Computed values

| Formula | Space group | System | Method | Remark | Result |
|---|---|---|---|---|---|
| In-Ga-Zn oxide (amorphous, 10:1:1 metal atomic ratio) | - | O atom (bonded to 4 In at 2.08 to 2.24 Å), defect-free, quenched sample 4 | r2SCAN with semicore states | such values missed their lab check; a learned potential made the glass | quadrupole coupling C_Q of ¹⁷O -3.31 MHz |
| bare Cu(100) | - | ordered monolayer of the thiol C12H10S (R-SH → RS* + ½ H2, R = biphenyl-4-yl), 5.26 molecules per nm², 2 per cell | r2SCAN+rVV10 on rev-vdW-DF2 geometries | not checked against measurements; without the metal adatoms that real thiolates bind | reaction energy per molecule (from the uncoated surface and the gas, negative if favourable) -2.33 eV |
| hexagonal In1 Se2 Ta1 | P-6m2, #187 | r2SCAN structure | LAK + Boltzmann transport with a constant relaxation time | the same calculation in r2SCAN missed its lab check on Hall coefficients for a constant mean free path; the lattice has imaginary phonons at 295 K in one or more functionals; a component's sign depends on the scattering that is assumed | ordinary weak-field Hall coefficient at 295 K (negative if electron-like) (field along a) 3.77 ×10⁻¹⁰ m³/C; ordinary weak-field Hall coefficient at 295 K (negative if electron-like) (field along c) -2.10 ×10⁻¹⁰ m³/C; ordinary weak-field Hall coefficient at 295 K (negative if electron-like) (averaged over directions) 1.82 ×10⁻¹⁰ m³/C |
| [Zr(OH)4(H2O)2](aq) + C5H8O2 ⇌ [Zr(C5H7O2)(OH)3(H2O)](aq) + 2 H2O | - | ligand, in any protonation state: acetylacetonate | ωB97M-V/SMD//B3LYP-D4 with 12 explicit outer waters plus a DLPNO-CCSD(T) correction found without them | not checked against measurements, and ωB97M-V/SMD's mean absolute error on binding constants is 1.8 log units | log10 of the equilibrium constant at 25 °C 6.2 |
| β-ZrF4 (100) surface | - | ligand transfer F* + Hacac → acac* + HF, which hands acac to a top Zr atom (originally bonded to 6 F), 1.54 nm² cell | rev-vdW-DF2//r2SCAN+rVV10 | r2SCAN+rVV10 missed its lab check on barriers | activation barrier (from the adsorbed state) 0.61 eV; transition-state energy (relative to the separated reactants) -0.95 eV; reverse barrier (from the adsorbed products) 0.19 eV; overall barrier (largest rise from any state to a later one, desorption included) 0.78 eV |
| t-phase Hf0.25Zr0.75O2 (P42/nmc) with 12.5% Gd (cation-site basis) and 3.12% compensating O vacancies (O-site basis) | - | stress-free, one quasi-random Zr21Hf7Gd4O62 cell | hybrid DFT (HSE06) | not checked against measurements; the tetragonal cell is distorted, and is tetragonal only on average | mean optical permittivity 4.55 |
| bilayer-stepped 4H-SiC(0001):H surface | - | reaction CH3(g) + H* → CH4(g) (abstraction by a radical) at a surface C atom at a step's edge, 2.62 nm² cell | ωB97M-V//r2SCAN+rVV10 with a CCSD(T) cluster correction | r2SCAN+rVV10 missed its lab check on barriers | activation barrier (from the adsorbed state) 0.59 eV; transition-state energy (relative to the separated reactants) 0.42 eV; reverse barrier (from the adsorbed products) 0.76 eV; overall barrier (largest rise from any state to a later one, desorption included) 0.59 eV |
| gas-phase reaction Al(CH3)2Cp → Al(CH3) + cyclo[CH(CH3)CHCHCHCH] | - | - | r2SCAN-D4//PBE0-D3(BJ) | the same calculation in ωB97M-V missed its lab check on main-group barriers | activation enthalpy at 298 K (one step) 298.0 kJ/mol |
| the gas-phase dissociative electron attachment e⁻ + Mg(OH)(OEt) → Mg(OH) + OEt⁻ | - | - | B2GP-PLYP-D3(BJ)//ωB97X-D3(BJ) | not checked against measurements | thermochemical threshold energy at 0 K 2.43 eV |
| gas-phase dissociation Ir(thd)(CO) → Ir(thd) + CO | - | thd: 2,2,6,6-tetramethyl-3,5-heptanedionato | ωB97M-V//ωB97X-D3(BJ) | not checked against measurements; far from the other functionals | bond dissociation energy at 0 K 2.92 eV |
| amorphous In-Ga-Zn oxide (In:Ga:Zn = 1:1:4) | - | In atom (bonded to 5 O; 3.81 Å from the defect) at an O vacancy (charge 0; the missing O was bonded to 2 In and 2 Zn; nearest metals In at 1.8 Å, In at 2.2 Å, Zn at 2.4 Å, Zn at 3.0 Å and Zn at 3.4 Å) | DFT (r2SCAN) | not checked against measurements; a learned potential made the glass; it may ionize in a larger cell; with the core hole its sign may differ | initial-state In 1s binding-energy shift (relative to its element's mean in the defect-free film) 0.04 eV; initial-state In 1s binding-energy shift (relative to the same atom without the defect) -0.08 eV |
| gas-phase electron-impact dissociative ionization BBr2(SH) + e⁻ → Br⁺ + BBr(SH) + 2e⁻ | - | - | ωB97M-V//ωB97X-D3(BJ) | not checked against measurements | thermochemical threshold energy at 0 K 15.94 eV |
| Cu2O (111) surface, no adsorbates | - | ligand transfer O* + SOCl2 → O-SOCl* + Cl*, which hands Cl to a top Cu atom (originally bonded to 1 O), 1.24 nm² cell | rev-vdW-DF2//r2SCAN+rVV10 | not checked against measurements; a higher saddle may lie on the way; a lower path may exist; the path was followed in a higher electronic state; the saddle covers only a later part of the step; the saddle may be that of another motion | transition-state energy (relative to the separated reactants) -1.57 eV |
| tetragonal tungsten disilicide | I4/mmm, #139 | Ta impurity, rich limits set by the pure elements or spontaneous vacancies, ignoring other compounds | optB86b-vdW on r2SCAN geometries | not checked against measurements; may not be converged with the cell's size; this route is in doubt | equilibrium activation energy of diffusion as an interstitial, from its most stable site (W-rich) 9.70 eV; equilibrium activation energy of diffusion as an interstitial, from its most stable site (Si-rich) 10.62 eV |
| gaseous ScCp3 | - | name: tris(cyclopentadienyl)scandium | ωB97M-V//ωB97X-D3(BJ) | - | C 2p share of the orbital emptied by vertical ionization 98 %; root-mean-square radius of the orbital emptied by vertical ionization 2.8 Å |
| orthorhombic titanium disilicide | Fddd, #70 | migration of the Ge interstitial, axes a < b < c | RPBE on r2SCAN geometries | not checked against measurements | migration barrier (along [100]) 0.68 eV; migration barrier (in all three dimensions) 0.88 eV; solution energy at the highest saddle (against bulk Ge) 3.33 eV |
| gas-phase dissociative electron attachment e⁻ + ZrMeCl2 → ZrMeCl⁻ + Cl | - | - | ωB97M-V//ωB97X-D3(BJ) | not checked against measurements | thermochemical threshold energy at 0 K 4.30 eV |
| hexagonal cobalt | P63/mmc, #194 | cleavage fracture on a (0001) plane decorated with Re_Co substitutional defects, 4.78 Re per nm² or 1 per 4 primitive cells of the plane, neutral cell, cut between atomic planes 1.98 Å apart | RPBE on rescaled PBEsol geometries | the same calculation in PBEsol missed its lab check | change in the relaxed work of separation per Re atom (its segregation energy from the crystal to the new surface, negative if it embrittles) 0.32 eV; relative change in the relaxed work of separation (from the pure crystal's) 6.2 % |
| Si(111), with one H on each top Si atom | - | etch step (*Si)Si(OH)3 + H2O(g) + NH3(g) → *SiH + NH3(g) + Si(OH)4(g) (H2O breaking the last Si-Si back bond, with NH3 as the proton's relay; once the site has reacted with 2 H2O), 1.15 nm² cell | HSE06-D3(BJ)//r2SCAN+rVV10 with a CCSD(T) cluster correction | not checked against measurements | co-adsorption energy of both molecules before reaction (negative if bound) -0.93 eV |
| gas-phase dissociative electron attachment e⁻ + ZnCl(hmds) → Zn(hmds)⁻ + Cl | - | hmds: bis(trimethylsilyl)amido | ωB97M-V//ωB97X-D3(BJ) | not checked against measurements | thermochemical threshold energy at 0 K 2.84 eV |
| gas-phase reaction Ru(chd)(CO)3 → Ru(CO)3 + chd | - | chd: 1,3-cyclohexadiene | RPBE//PBE0-D3(BJ) | not checked against measurements | reaction enthalpy at 298 K 190.9 kJ/mol |
| a free-standing (100) film of 6 cation layers cut from brookite (Pbca) TiO2 | - | indexed on a 9.2 × 5.4 × 5.1 Å cell, with 4 H2O taken up on each face per 28 Å² cell | r2SCAN+rVV10 | not checked against measurements; some molecules are loosely bound and turn easily; sensitive to the arrangement of H | magnitude of the difference between its faces' vacuum levels 0.01 eV; change in ionisation energy from the bare film (from the bulk band edge, mean of both faces) -1.38 eV |
| gaseous MoMe(CO)2 | - | name: dicarbonyl(methyl)molybdenum | ωB97M-V//ωB97X-D3(BJ) | not checked against measurements | vertical ionization energy 7.39 eV; adiabatic ionization energy 6.98 eV; vertical electron affinity 1.13 eV |
| amorphous InGaZnO4 of low density (4.75 g/cm³) | - | O atom (neighbours Ga at 1.84 Å (which has 4 O), Ga at 1.88 Å (3 O), In at 2.16 Å (5 O); 2.53 Å from the defect) at an O vacancy holding one H (charge 0; as H on metal; the missing O was bonded to 2 In and 1 Ga; nearest metals Ga at 1.8 Å, In at 2.2 Å, In at 2.4 Å, Ga at 3.3 Å and Zn at 3.3 Å) | LAK on r2SCAN geometries | not checked against measurements; a learned potential made the glass; it may ionize in a larger cell; this form is never the stable one in HSE06 | isotropic ¹⁷O hyperfine coupling -176 MHz; principal ¹⁷O hyperfine value (smallest in size) -167 MHz; principal ¹⁷O hyperfine value (middle in size) -168 MHz; principal ¹⁷O hyperfine value (largest in size) -195 MHz |
| 2L HfSe2 with antiparallel AbC-AcB stacking order | - | at -2% biaxial strain, sites lettered from the bottom, anions in capitals | HSE06-D3(BJ) on r2SCAN+rVV10 geometries | not checked against measurements | electrostatic potential step (vacuum above minus below) 62.4 mV |
| nitrogen incorporated in place of oxygen in an amorphous oxide of In, Ga and Zn in the atomic ratio 3:2:1 | - | at an O site originally bonded to Ga at 1.88 Å, Zn at 1.98 Å, In at 2.36 Å, In at 2.58 Å | hybrid DFT (HSE06) | a learned potential made the glass; not checked against measurements, and a related check on crystals missed; one site in one model | transition level above valence band (+1/-1) 1.45 eV |
| bare TiN(100) | - | reaction IiPr → C9H15N2* + H* (by C-H scission, with the H going to the surface's N; IiPr = 1,3-diisopropylimidazol-2-ylidene), 1.16 nm² cell, gas at 10 Pa | transition-state theory on rev-vdW-DF2//r2SCAN+rVV10 | this method missed its lab check on sticking probabilities; crowded by its periodic images; with estimated vibrations | log10 of the rate constant of the reaction from the adsorbed state in s⁻¹ (250 °C) 3.0 |
| In- and Ta-codoped o-ZrO2 (Pca2₁), In at 3.12% and Ta at 3.12% of the cation sublattice | - | stress-free, one quasi-random Zr30InTaO64 cell, uniform polarization reversal through the tetragonal structure | r2SCAN+rVV10 | this method missed its lab check; real films switch at far lower fields | intrinsic coercive field from the path's steepest slope (forward) 10.5 MV/cm; intrinsic coercive field from the path's steepest slope (backward) 11.0 MV/cm |
| t-phase Hf0.5Zr0.5O2 (P42/nmc) with 6.25% Zn (cation-site basis) and 3.12% compensating O vacancies (O-site basis) | - | stress-free, one quasi-random Hf15Zr15Zn2O62 cell | hybrid DFT (HSE06) | not checked against measurements | theoretical band gap (counting any defect levels) 5.74 eV |
| tetragonal strontium titanate | - | V(Ti), charge -1, spin 1/2, about C1 symmetry, nucleus: Ti with 6 O at 1.78 to 2.39 Å, 3.39 Å from the atom with the most spin | PBEsol on HSE06 geometries | this charge is never the stable one; the state is in doubt; some of the distortion may be the host's own | isotropic ⁴⁷Ti hyperfine coupling a -0.25 MHz; axial ⁴⁷Ti hyperfine coupling b (A∥ = a + 2b) -0.93 MHz; quadrupole coupling eQVzz/h of ⁴⁷Ti 37.9 MHz; net spin on the atom (in its Voronoi cell) 0.006 electrons |
| CH3C(CH)N(a) → CH3CCH(a) + N(a) on the Si-terminated (110) face of Mo3Si | - | - | r2SCAN+rVV10//rev-vdW-DF2 | not checked against measurements | reaction energy (each species adsorbed separately) 0.94 eV |
| electron-impact ion-pair formation from gas-phase CH3Cl giving CH3⁺ and Cl⁻ | - | - | B2GP-PLYP-D3(BJ)//ωB97X-D3(BJ) | not checked against measurements | thermochemical threshold energy at 0 K 9.70 eV |